formula	system	theory	remark	+2/+1 CTL referenced to the VBM of amorphous HfO2 [eV]
O vacancy near the amorphous HfO2/amorphous Al2O3 interface	site in the amorphous HfO2 film, 0.5 Å off interface 2, bonds to 1 aluminum and 3 hafnium	TASK	one site in one model; a metastable level in HSE06; not converged with the cell's size; a lower structure may be missing; the same calculation in HSE06 missed its lab check	3.89